Calculated properties

formula, symmetry, system, theory, remark, result
the reaction Al(CH3CH(CH2)CH3)(Cp)* → Al(Cp)* + CH3CH(CH2)CH3* on Al-terminated Ni2Al3(10-11), -, -, r2SCAN+rVV10//rev-vdW-DF2, the same calculation in rev-vdW-DF2 missed its lab check, "forward barrier Ea,fwd, referenced to the adsorbed reactant 0.57 eV"
lone O ad-atom on Ag(110), -, -, r2SCAN+rVV10, -, "adatom–Ag bond length (shortest) at the most stable site 2.22 angstrom; vertical distance above the outermost atom of the clean surface, at the minimum-energy site 0.59 angstrom; Bader charge at the most stable site -1.01 e; adatom local spin magnetic moment, magnitude, by Hirshfeld analysis at the energetically most favourable site 0.00 Bohr magnetons"
surface reaction SiH2I2(ads) → SiHI2(ads) + H(ads) on Co/Si-terminated CoSi(100) initially covered with CH2CHCH2 at 3.4 per nm², -, in-plane cell area 1.17 nm², harmonic transition-state theory on optB88-vdW//rev-vdW-DF2, "the same calculation in rev-vdW-DF2 missed its lab check on clean surfaces' barriers; the layer rearranges into a higher form than its reference, and a lower one may exist; it may split as it lands", log10 of the rate constant of the forward reaction in s⁻¹ at 200 °C 13.0; log10 of the rate constant of the forward reaction in s⁻¹ at 300 °C 13.1; log10 of the rate constant of the forward reaction in s⁻¹ at 400 °C 13.1
gas-phase reaction HfCl3F + HCl → HfCl4 + HF, -, -, PW6B95-D3(BJ)//ωB97X-D3(BJ), the same calculation in ωB97M-V missed its lab check on transition metals' reaction enthalpies, enthalpy of reaction at 298 K 20.7 kJ/mol
amorphous In-Zn oxide (In:Zn = 2:1), -, "Zn atom (bonded to 4 O; 3.75 Å from the defect) at two interstitial H from a split H2 (charge 0; as one H on metal and a hydroxyl; the metals nearest to either H are Zn at 1.7 Å, In at 2.1 Å, In at 2.6 Å, In at 2.8 Å and In at 2.9 Å)", r2SCAN, not checked against measurements; a learned potential made the glass; with the core hole its sign may differ, Zn 1s XPS binding energy shift (initial-state approximation) referenced to the mean of all Zn sites in the defect-free film 0.23 eV; initial-state ΔBE(Zn 1s) vs. the same atom without the defect -0.05 eV
zinc-blende AlAs, F-43m, "Mn migration by the interstitial mechanism, path: the lowest for long-range travel, charge +2", r2SCAN, not checked against measurements, "Em(ΔV/V0 = -1.5%, hydrostatic strain) 0.934 eV; Em(ΔV/V0 = +1.5%, hydrostatic strain) 0.880 eV; lowest migration barrier over all orientations under -2% biaxial strain in the (001) plane 0.938 eV; lowest migration barrier over all orientations under +2% biaxial strain in the (001) plane 0.863 eV; minimum hopping barrier among orientations at ε = -1% under uniaxial stress σ ∥ [110] 0.906 eV; minimum hopping barrier among orientations at ε = +1% under uniaxial stress σ ∥ [110] 0.889 eV"
cubic SrTiO3 (Pm-3m) doped with Mo on 12.5% of the Ti sites (2.1×10²¹ cm⁻³), -, "without spin-orbit coupling, periodic arrangement of neutral dopant atoms, undoped bulk r2SCAN cell dimensions", TASK on r2SCAN geometries, not checked against measurements; its carriers are neither clearly free nor bound; the conduction band edge is ill-defined, "doping-induced conduction band edge shift ΔEc for the lowest split level (majority spin) -0.878 eV; spectral weight carried by the lowest component of the split majority-spin conduction band edge 48 %; energy shift upon doping of the second-lowest majority-spin level of the split conduction band minimum 0.081 eV; spectral weight of the second-lowest component of the split conduction band edge, spin majority 44 %"
reaction Al(CH3)3* → Al(CH3)2* + CH3* on Al-terminated Al3Ta(110) precovered with 8.6 CH3O per nm², -, in-plane cell area 1.4 nm², harmonic transition-state theory on r2SCAN+rVV10//rev-vdW-DF2, "the same calculation in rev-vdW-DF2 missed its lab check on clean surfaces' barriers; the surface itself rearranges; the layer rearranges into a higher form than its reference, and a lower one may exist; an adsorbed state may be short-lived; the layer has a lower arrangement that the search missed; the saddle has no imaginary mode on a rigid slab; getting through the layer probably has a higher barrier", "log₁₀(k_−1/s⁻¹), reverse step, per site with θ = 1 for each reacting adsorbate, T = 300 °C -3.6"
cubic ordered In0.25Al0.75P, "P-43m, cubic", "Hf_In center, chemically ordered alloy, growth conditions giving the lowest formation energy, Δμ(Hf) = -2.12 eV, Δμ(In) = 0 eV with respect to elemental Hf and In", r2SCAN with HSE06 band edges + a polaron self-interaction correction, not checked against measurements, formation energy in the 0 charge state with the Fermi level at the valence band maximum 2.63 eV
"hydroxylated monoclinic HfO2(001), with 7.6 bridging OH per nm²", -, "B atom (bonded to 3 Cl, and to O of the surface) of intact adsorbed BCl3, coverage 0.95 per nm²", r2SCAN ΔSCF on r2SCAN+rVV10 geometries, not checked against measurements, "EB(B 1s) − EB(B 1s of B bonded to 3 Cl in gas-phase BCl3) -2.00 eV; initial-state B 1s chemical shift referenced to B bonded to 3 Cl atoms in the free BCl3 molecule -0.66 eV; B 1s BE shift due to final-state effects, referenced to B with 3 bonded Cl neighbors in BCl3 vapor -1.34 eV"
amorphous SiO2 with 2.1 OSiMe3 and 2.1 OH per nm², -, "recoil ejection of Si(OH)2 from the surface, kick along the outward normal to the group Si(OH)2 as a whole, which has 2 Si-O bonds to the surface and whose Si lies 4.83 Å below the highest atom, 1.45 nm² cell at 0 K, one trajectory after a recoil of 17.43 eV, the departing fragment being the kicked atoms with any ligands that hung on them, less any that have broken away", r2SCAN molecular dynamics, "may be off, as the trajectory didn't conserve energy well; a learned potential made the glass", fragment rise at 86.69 fs 3.50 angstrom; fragment rise at 110.51 fs 4.00 angstrom; fragment rise at 138.64 fs 4.50 angstrom; fragment rise at 182.37 fs 5.01 angstrom; fragment rise at 226.12 fs 5.50 angstrom; fragment rise at 284.26 fs 6.01 angstrom
the reaction NH3* → NH2* + H* on Ru(0001) precovered with 9.8 CO per nm², -, 1.02 nm² cell, harmonic transition-state theory on rev-vdW-DF2, this method missed its lab check on clean surfaces' barriers; any barrier to entering the layer is left out, "common logarithm of the reaction probability per surface collision from the gas phase at 300 °C, layer blocking not included -2.2"